First-principles data

IrWO4 in Pmmm, -0.5% uniaxial strain along [100] by MACE-MPA-0 (machine-learned potential) (remark: doubtful: it relaxed to a cell whose proportions differ from the given one's by over 8%) → mean atomic volume 12 Å³/atom
holmium monoarsenide in Fm-3m, +3% biaxial strain in the (110) plane, other dimensions held by DFT (PBE) (remark: not the ground state; doubtful) → mean density of states in a window of roughly ±0.2 eV centred on EF 8.611 states/eV per atom, spin polarization ratio near the Fermi energy -97.21 %
In3Cu5O4 in C2/m by DFT (PBEsol) → mean density of states in a window of roughly ±0.4 eV centred on EF 0.208 states/eV per atom
Au5Sn in R32, +1.6% biaxial strain in the (10-10) plane, other dimensions held by DFT (PBEsol) (remark: doubtful) → energy difference ΔE with respect to the unstrained lattice 8.209 meV atom⁻¹
Ti3MoN2 in Imm2, -2% biaxial strain in the (001) plane by DFT (PBE) → mean density of states in a window of roughly ±0.2 eV centred on EF 0.662 states/eV per atom, energy difference ΔE with respect to the unstrained lattice 14.39 meV atom⁻¹, average in-plane normal stress (+ tensile, − compressive) -9.785 GPa
In8Te2Se5S, sheet, -3% uniaxial strain in its plane, at right angles to a shortest lattice vector by MACE-MPA-0 (machine-learned potential) → energy difference ΔE with respect to the unstrained lattice 4.717 meV atom⁻¹, uniaxial membrane stress (negative in compression) -1.351 N/m
Ti3NbO8 in C2/m, -1.2% biaxial strain in the (100) plane by GFN1-xTB (tight binding) → energy difference ΔE with respect to the unstrained lattice 1.771 meV atom⁻¹, average in-plane normal stress (+ tensile, − compressive) -2.700 GPa
Pt3SSe5 in R3, +1.5% biaxial strain in the (0001) plane by PBE+D3(BJ) (remark: doubtful) → mean density of states in a window of roughly ±0.2 eV centred on EF 0.210 states/eV per atom